Calculated properties

According to DFT-r2SCAN, ZnRhHf (Cmcm, no. 63) has a bulk modulus K of 166 GPa.
At the r2SCAN+rVV10 level, smithsonite (ZnCO3) (R-3c) shows a bulk modulus K of 142 GPa. In experiments on it, the bulk modulus is 124 GPa.
According to DFT-r2SCAN, Th3Ge2 (P4/mbm) has a bulk modulus K of 86 GPa.
At the DFT-r2SCAN level, Bi$_4$Mg$_5$Ca (P$\bar{3}$m1, no. 164) shows a bulk modulus K of 40 GPa.
According to DFT-r2SCAN, Y2Ni3Si5 (Ibam) has a bulk modulus K of 143 GPa.
At the DFT-r2SCAN level, Hf9W4B (P63/mmc) shows a bulk modulus K of 160 GPa.
At the r2SCAN+rVV10 level, Ni$_2$MgSbO$_6$ (R3, no. 146) shows a bulk modulus K of 186 GPa.
At the r2SCAN+rVV10 level, Bi$_4$Se$_3$S$_3$ (R3m, no. 160) shows a bulk modulus K of 35 GPa.
According to DFT-r2SCAN, MoTi$_3$N$_4$ (Pm$\bar{3}$m, no. 221) has a bulk modulus K of 312 GPa.
At the DFT-r2SCAN level, Nb5GaSn2 (I4/mcm) shows a bulk modulus K of 168 GPa.
At the r2SCAN+rVV10 level, Ga$_4$CdAs$_4$S (R3m, no. 160) shows a bulk modulus K of 72 GPa.
At the DFT (LDA) level, tsumoite (BiTe) shows a bulk modulus K of 44 GPa.
According to DFT-r2SCAN, CuLa$_3$Ge$_3$ (Imm2, no. 44) has a bulk modulus K of 70 GPa.
At the DFT-r2SCAN level, CdMgO$_2$ (R$\bar{3}$m, no. 166) shows a bulk modulus K of 154 GPa.
At the DFT-r2SCAN level, Ta$_2$ZrN (P4/nmm, no. 129) shows a bulk modulus K of 216 GPa.
At the DFT-r2SCAN level, GaInAg$_2$Se$_4$ (I$\bar{4}$, no. 82) shows a bulk modulus K of 54 GPa.
According to r2SCAN+rVV10, CaBa$_2$P$_2$ (Cmcm, no. 63) has a bulk modulus K of 38 GPa.
At the DFT-r2SCAN level, Ni$_7$MnAs$_2$ (I4/mmm, no. 139) shows a bulk modulus K of 169 GPa.
According to DFT-r2SCAN, Mo$_7$Ti (P4/mmm, no. 123) has a bulk modulus K of 252 GPa.
According to DFT-r2SCAN, Zr$_3$ScSb$_2$ (I4mm, no. 107) has a bulk modulus K of 98 GPa.
At the DFT-r2SCAN level, thortveitite-type Ca2As2O7 (C2/m) shows a bulk modulus K of 88 GPa.
According to r2SCAN+rVV10, GaLa$_3$Se$_2$ (Immm, no. 71) has a bulk modulus K of 65 GPa.
At the DFT-r2SCAN level, Co$_3$Fe$_5$ (Im$\bar{3}$m, no. 229) shows a bulk modulus K of 206 GPa.
At the DFT-r2SCAN level, Rh$_2$V (Pnma, no. 62) shows a bulk modulus K of 254 GPa.
At the DFT-r2SCAN level, Ni$_3$MnGe$_2$ (P6$_3$/mmc, no. 194) shows a bulk modulus K of 150 GPa.
At the DFT-r2SCAN level, ZrSi2-type HfSi$_2$ shows a bulk modulus K of 136 GPa.
According to DFT-r2SCAN, Ta$_2$Bi$_4$O$_{11}$ (P$\bar{1}$, no. 2) has a bulk modulus K of 88 GPa.
At the DFT-r2SCAN level, Ni$_{16}$MgY$_2$ (R3m, no. 160) shows a bulk modulus K of 166 GPa.
According to DFT-r2SCAN, Al$_5$Pt$_2$La (Immm, no. 71) has a bulk modulus K of 108 GPa.
According to DFT-r2SCAN, Mg$_5$CaAs$_4$ (P$\bar{3}$m1, no. 164) has a bulk modulus K of 57 GPa.
According to DFT-r2SCAN, YLa$_3$O$_6$ (R$\bar{3}$, no. 148) has a bulk modulus K of 125 GPa.
At the DFT-r2SCAN level, Ni$_6$WNb (P4/mmm, no. 123) shows a bulk modulus K of 250 GPa.